Computed values

Formula, Space group, System, Method, Calculated energy gap [eV]
W3Se2Te4, P3m1, "+1.6% uniaxial strain along [1-100], other dimensions held", SCAN, 0.27
monoclinic ScYLi₂Te₄, P2/m, -, MN12-SX, 1.76
rhombohedral RuCa₄O₆, R-3c, -0.8% strain applied along the [0001] axis, DFT-HSE06, 1.52
orthorhombic Al₂B₅N₄As₃, Imm2, in the Al₂B₅N₄P₃ lattice, GFN1-xTB (tight binding), 0.00